Computed values

With LDA, we obtain for FeNiTe2 [P-3m1] (-1.5% biaxial strain in the (10-10) plane) a density of states within about 0.2 eV of the Fermi level of 0.954 states/eV per atom, a mean Fermi velocity of 2.986 10⁵ m/s, an energy relative to the unstrained cell of 5.126 meV/atom and a mean in-plane stress, positive in tension of -3.414 GPa.

With WC, we obtain for WC-type MoP (+2.4% biaxial strain in the (0001) plane, other dimensions held) a density of states within about 0.2 eV of the Fermi level of 0.444 states/eV per atom and a mean Fermi velocity of 5.621 10⁵ m/s.

With RPBE, we obtain for L12 Fe3Pd [#221] a density of states within about 0.2 eV of the Fermi level of 1.123 states/eV per atom, a mean Fermi velocity of 2.800 10⁵ m/s, a spin polarisation near the Fermi level of -74.92 % and a largest spin moment on one atom of 2.760 μB.

Calculations on TlGaBi2 [#123] with GGA-PBE yield a density of states within about 0.2 eV of the Fermi level of 0.480 states/eV per atom.

With GGA-PBE, we obtain for TaCu [C2/m] (+2% biaxial strain in the (010) plane) a density of states within about 0.2 eV of the Fermi level of 0.750 states/eV per atom, an energy relative to the unstrained cell of 7.392 meV/atom and a mean in-plane stress, positive in tension of 3.669 GPa.

Calculations on V4CN3 [P3m1] (at 3 GPa) with GGA-PBE yield a density of states within about 0.2 eV of the Fermi level of 0.733 states/eV per atom.

Calculations on VSnSe2S2 [P3m1] with optB88-vdW yield a density of states within about 0.2 eV of the Fermi level of 0.399 states/eV per atom, a spin polarisation near the Fermi level of 75.67 % and a largest spin moment on one atom of 1.181 μB.

With GGA-PBE, we obtain for HfTaSi4 [#22] a density of states within about 0.2 eV of the Fermi level of 0.233 states/eV per atom.